Formula, Space group, System, Functional, Remark, Average nearest-neighbor outward relaxation at the defect site [Å], Largest displacement magnitude among host-lattice atoms [Å]
Ba4Mg2RhCu, P-6m2, "neutral Cu vacancy, 32-atom cell", DFT (r2SCAN), -, -0.158, 0.158
trigonal Hf2NbSe2Te4, P3m1, "neutral vacant selenium site (VSe) (site 1 of 2), 36-atom supercell", r2SCAN+D3(BJ), -, 0.007, 0.028
TaCo2Cu, P4/mmm, "neutral Ta-on-Co antisite, 32-atom cell", DFT (r2SCAN), -, 0.066, 0.114
In6GaAlN8, Pm, "neutral In vacancy (site 4 of 6), 32-atom cell", DFT (r2SCAN), -, 0.184, 0.316
tetragonal CaCoMnGe2, I-4m2, "neutral vacant cobalt site (VCo), 25-atom supercell", DFT (r2SCAN), -, -0.025, 0.143
cubic Rb2KCoH6, Fm-3m, "neutral vacant hydrogen site (VH), 40-atom supercell", DFT (r2SCAN), -, 0.049, 0.135
rhombohedral La2PTe, R3m, "neutral vacant phosphorus site (VP), 28-atom supercell", DFT (r2SCAN), -, 0.064, 0.082
orthorhombic TaCl3Br, Immm, "neutral vacant chlorine site (VCl) (1-fold site), 30-atom supercell", r2SCAN+D3(BJ), -, 0.407, 0.411
trigonal Ni6AuAg3In2, P3m1, "neutral vacant indium site (VIn) (13-fold site), 36-atom supercell", DFT (r2SCAN), -, -0.049, 0.260
hexagonal Ta4InC2P, P-6m2, "neutral phosphorus on the carbon site (PC), 32-atom supercell", DFT (r2SCAN), -, 0.150, 0.190
K3Pt2O4, Cmcm, "neutral Pt vacancy (site 1 of 2), 36-atom cell", DFT (r2SCAN), -, 0.251, 0.300
monoclinic Fe4Co3Ni3, Pm, "neutral vacant iron site (VFe) (next to 2 Co, 6 Fe and 4 Ni), 40-atom supercell", DFT (r2SCAN), -, -0.068, 0.249
cubic In3Sn, Pm-3m, "neutral tin on the indium site (SnIn), 32-atom supercell", DFT (r2SCAN), -, 0.003, 0.021
tetragonal La2Ir4AlSn3, P-4m2, "neutral vacant lanthanum site (VLa), 30-atom supercell", DFT (r2SCAN), -, -0.018, 0.148
Ra2FeTaO6, Fm-3m, "neutral Fe vacancy, 40-atom cell", DFT (r2SCAN), not the ground state, 0.120, 0.120
tetragonal Ti3MnRh2, P4/mmm, "neutral titanium on the manganese site (TiMn), 24-atom supercell", DFT (r2SCAN), -, 0.055, 0.055
rhombohedral Ba8RhAu4, R-3m, "neutral rhodium on the gold site (RhAu) (site 1 of 2), 26-atom supercell", DFT (r2SCAN), -, -0.210, 0.210
TaVGe, P4/nmm, "neutral Ge-on-V antisite, 24-atom cell", DFT (r2SCAN), -, -0.022, 0.132
monoclinic K2NaInBr4, P2/m, "neutral vacant potassium site (VK) (site 2 of 2), 32-atom supercell", DFT (r2SCAN), -, 0.151, 0.204
trigonal In4N3As, P3m1, "neutral vacant nitrogen site (VN) (site 1 of 3), 32-atom supercell", DFT (r2SCAN), -, -0.085, 0.181
Nb2Se9, C2/c, "neutral Se vacancy (site 2 of 5), 44-atom cell", r2SCAN+D3(BJ), -, -0.102, 0.611
orthorhombic Fe2Co2PtNi3, Pmm2, "neutral vacant iron site (VFe) (next to 2 Co, 6 Ni and 4 Pt), 32-atom supercell", DFT (r2SCAN), -, -0.024, 0.105
tetragonal ScPd5S, P4/mmm, "neutral vacant palladium site (VPd) (11-fold site), 28-atom supercell", DFT (r2SCAN), -, -0.026, 0.045
triclinic InGa7P2As6, P1, "neutral vacant arsenic site (VAs) (site 1 of 6), 32-atom supercell", DFT (r2SCAN), -, -0.197, 0.825